First-principles data

Crystal, System, Theory, Remark, Result
pristine Ir(111) slab, "band of the symmetric Ir-O stretch of O bonded to three Ir (one mode per cell) at the reacting site after the step MoO2Cl2 → MoOCl2* + O*, 1.0 nm² cell", r2SCAN+rVV10, the product may have lower forms, average bond length for the stretching mode 2.045 Å; Cartesian interatomic force constant along the bond 8.0 eV/Å²
GaAlAs2 (P-4m2) with Be on 3.12% of the Ga sites (3.4×10²⁰ cm⁻³), "ordered alloy, periodic array of neutral dopants, at the undoped r2SCAN lattice, no spin-orbit coupling", LAK on r2SCAN geometries, the same calculation in HSE06 missed its lab check, "optical band gap widening 0.145 eV; m*_h,opt 0.489 mₑ; unscreened plasma energy ħω_p 0.982 eV"